DFT results

a-InGaZnO4 obtained at a quenching rate of 3 K ps⁻¹, O atom (bonded to 2 In and 1 Ga at 1.85 to 2.21 Å), defect-free, quenched sample 8
functional: DFT (r2SCAN)
remark: such values missed their lab check; a learned potential made the glass
electric quadrupole coupling constant C_Q of the O-17 nucleus: 5.71 MHz
ηQ: 0.23